compound	symmetry	case	functional	remark	total energy per atom referenced to zero strain [meV atom⁻¹]	σ_uniaxial (tensile > 0) [GPa]
orthorhombic NbTi₅	Amm2, orthorhombic	uniaxial strain ∥ [001]: -3%	SevenNet-0 (machine-learned potential)	doubtful	1.293	-0.739